When TiW2Ru [No. 71] is calculated with r2SCAN+rVV10, the near-Fermi-level density of states (DOS, window half-width ≈ 0.2 eV) is 0.548 states/eV per atom and the average v_F is 5.543 10⁵ m/s.

We ran LDA+SOC on Zr2Mg [No. 139] and found that its near-Fermi-level density of states (DOS, window half-width ≈ 0.2 eV) is 0.823 states/eV per atom and its average v_F is 3.184 10⁵ m/s.

We ran rSCAN on CaCo2SiP [No. 107] and found that its near-Fermi-level density of states (DOS, window half-width ≈ 0.2 eV) is 0.568 states/eV per atom.

We ran BEEF-vdW on Heusler ScPd2In [No. 225] (fixed TiPd2In cell) and found that its near-Fermi-level density of states (DOS, window half-width ≈ 0.2 eV) is 0.516 states/eV per atom and its average v_F is 6.217 10⁵ m/s.

We ran r2SCAN+SOC on ordered ScAs0.25Sb0.75 [No. 65] and found that its near-Fermi-level density of states (DOS, window half-width ≈ 0.2 eV) is 0.141 states/eV per atom.

When LuZrPd2Sb2 [No. 164] is calculated with r²SCAN, the near-Fermi-level density of states (DOS, window half-width ≈ 0.2 eV) is 0.584 states/eV per atom.

When LaAu4Sb [No. 216] is calculated with mBEEF (remark: doubtful: the average over energy may be far from the value at the Fermi level itself, and can even change the other way), the near-Fermi-level density of states (DOS, window half-width ≈ 0.2 eV) is 0.262 states/eV per atom.

When In2AlAs3 [No. 164] is calculated with WC (remark: doubtful), the near-Fermi-level density of states (DOS, window half-width ≈ 0.2 eV) is 0.489 states/eV per atom.

We ran GGA-PBEsol on NbPt2 [No. 71] ([010] axis strained uniaxially by +1%) and found that its near-Fermi-level density of states (DOS, window half-width ≈ 0.2 eV) is 0.527 states/eV per atom, its average v_F is 6.361 10⁵ m/s, its E_strain is 1.142 meV atom⁻¹ and its longitudinal stress in uniaxial tension (+) or compression (−) is 2.346 GPa.

We ran r2SCAN+rVV10 on NbNi2 [No. 227] and found that its near-Fermi-level density of states (DOS, window half-width ≈ 0.2 eV) is 1.657 states/eV per atom.

When ZrTi3Si4 [Pm] is calculated with optB88-vdW, the near-Fermi-level density of states (DOS, window half-width ≈ 0.2 eV) is 0.322 states/eV per atom.

When AgIn2Ga [No. 8] is calculated with GGA-PBEsol (remark: doubtful), the near-Fermi-level density of states (DOS, window half-width ≈ 0.2 eV) is 0.308 states/eV per atom and the average v_F is 10.65 10⁵ m/s.

We ran SOGGA on MoWAl [I4mm] and found that its near-Fermi-level density of states (DOS, window half-width ≈ 0.2 eV) is 0.768 states/eV per atom, its average v_F is 3.520 10⁵ m/s, its direction-averaged ω_p is 4.776 eV, its basal-plane Drude plasma energy ħω_p is 4.298 eV, its intraband plasma energy for polarisation parallel to the c axis is 5.611 eV and its ρ_0λ averaged over transport directions is 9.774 10⁻¹⁶ Ω m².

When Sc2In2O [No. 166] is calculated with r²SCAN, the near-Fermi-level density of states (DOS, window half-width ≈ 0.2 eV) is 0.413 states/eV per atom, the direction-averaged ω_p is 5.010 eV, the basal-plane Drude plasma energy ħω_p is 5.768 eV, the intraband plasma energy for polarisation parallel to the c axis is 2.961 eV, the ρ_0λ averaged over transport directions is 14.34 10⁻¹⁶ Ω m² and the ab-plane ρ × λ is 11.20 10⁻¹⁶ Ω m².

We ran r²SCAN on Sc2PN [R-3m] and found that its near-Fermi-level density of states (DOS, window half-width ≈ 0.2 eV) is 0.139 states/eV per atom, its direction-averaged ω_p is 3.147 eV, its basal-plane Drude plasma energy ħω_p is 3.418 eV, its intraband plasma energy for polarisation parallel to the c axis is 2.520 eV, its ρ_0λ averaged over transport directions is 32.74 10⁻¹⁶ Ω m² and its ab-plane ρ × λ is 28.51 10⁻¹⁶ Ω m².

When Sc3IrGa2Al3 [P-62m] is calculated with GGA-PBEsol, the near-Fermi-level density of states (DOS, window half-width ≈ 0.2 eV) is 0.369 states/eV per atom, the G_Hill is 75.36 GPa, the polycrystalline Young's modulus (Hill) is 184.1 GPa, the elastic modulus C11 is 191.4 GPa, the elastic modulus C12 is 54.28 GPa and the elastic modulus C13 is 75.40 GPa.

When CaAg5Mg [I-4m2] is calculated with HSE06, the near-Fermi-level density of states (DOS, window half-width ≈ 0.2 eV) is 0.335 states/eV per atom.

We ran GGA-PBEsol on Zr3O [No. 167] (fixed Zr3N cell) and found that its near-Fermi-level density of states (DOS, window half-width ≈ 0.2 eV) is 0.445 states/eV per atom.

When NbAu3 [Pmmn] is calculated with GGA-PBEsol, the near-Fermi-level density of states (DOS, window half-width ≈ 0.2 eV) is 0.363 states/eV per atom, the G_Hill is 66.65 GPa, the polycrystalline Young's modulus (Hill) is 179.6 GPa, the Poisson's ratio (Hill) is 0.347, the isotropic aggregate V_P is 4.128 km/s and the isotropic aggregate V_S is 1.996 km/s.

We ran HSE06 on Mg4CuAl [No. 97] and found that its near-Fermi-level density of states (DOS, window half-width ≈ 0.2 eV) is 0.355 states/eV per atom.

When Sr2LaNi [No. 99] is calculated with r²SCAN, the near-Fermi-level density of states (DOS, window half-width ≈ 0.2 eV) is 1.003 states/eV per atom, the average v_F is 2.568 10⁵ m/s, the direction-averaged ω_p is 2.776 eV, the basal-plane Drude plasma energy ħω_p is 2.754 eV, the intraband plasma energy for polarisation parallel to the c axis is 2.819 eV and the ρ_0λ averaged over transport directions is 21.52 10⁻¹⁶ Ω m².

We ran GGA-PBEsol on NbRh [No. 123] (+3.6% shear deformation between [100] and [001]) and found that its near-Fermi-level density of states (DOS, window half-width ≈ 0.2 eV) is 0.813 states/eV per atom, its average v_F is 6.091 10⁵ m/s, its E_strain is 7.095 meV atom⁻¹ and its τ is 4.127 GPa.

We ran HISS on Sn3Ge4C [P3m1] (at 1.5 GPa) and found that its near-Fermi-level density of states (DOS, window half-width ≈ 0.2 eV) is 0.071 states/eV per atom.

When yttrium monotelluride [No. 129] (fixed ScTe cell) is calculated with HISS, the near-Fermi-level density of states (DOS, window half-width ≈ 0.2 eV) is 0.472 states/eV per atom and the average v_F is 4.702 10⁵ m/s.

When YIr2B2C [I4/mmm] is calculated with MS2, the near-Fermi-level density of states (DOS, window half-width ≈ 0.2 eV) is 0.326 states/eV per atom.

When Pd2CuSn4 [No. 166] is calculated with r2SCAN+SOC (remark: doubtful), the near-Fermi-level density of states (DOS, window half-width ≈ 0.2 eV) is 0.349 states/eV per atom.

We ran vdW-DF2 on BaIr2O6 [P-31m] and found that its near-Fermi-level density of states (DOS, window half-width ≈ 0.2 eV) is 0.606 states/eV per atom.

We ran vdW-DF-C09 on BaLiSn [No. 194] and found that its near-Fermi-level density of states (DOS, window half-width ≈ 0.2 eV) is 1.204 states/eV per atom.

When ordered ScSi0.5Ge0.5 [No. 38] is calculated with OFR2, the near-Fermi-level density of states (DOS, window half-width ≈ 0.2 eV) is 0.491 states/eV per atom and the average v_F is 4.488 10⁵ m/s.

We ran r²SCAN on delafossite RhPdO2 and found that its near-Fermi-level density of states (DOS, window half-width ≈ 0.2 eV) is 0.145 states/eV per atom, its basal-plane Drude plasma energy ħω_p is 4.138 eV, its intraband plasma energy for polarisation parallel to the c axis is 0.239 eV, its ρ_0λ averaged over transport directions is 25.94 10⁻¹⁶ Ω m², its ab-plane ρ × λ is 17.32 10⁻¹⁶ Ω m² and its average v_F is 5.758 10⁵ m/s.

We ran GGA-PBEsol on scandium monosulphide [No. 194] and found that its near-Fermi-level density of states (DOS, window half-width ≈ 0.2 eV) is 0.600 states/eV per atom and its average v_F is 4.029 10⁵ m/s.

We ran r2SCAN+rVV10 on Sn2S [No. 194] and found that its near-Fermi-level density of states (DOS, window half-width ≈ 0.2 eV) is 0.378 states/eV per atom.